According to DFT-r2SCAN, the N_O defect in melt-quenched amorphous InGaZnO4 (quench rate: 270 K/ps) (charge -1, as a nitride ion, with N bonded to Ga at 1.88 Å, Zn at 2.13 Å, In at 2.14 Å, In at 2.24 Å) (remark: a learned potential made the glass) has a harmonic wavenumber of the highest localised defect vibration (host immobilised) of 668 cm^-1 and a net Bader charge of that nitrogen atom of -1.52 e.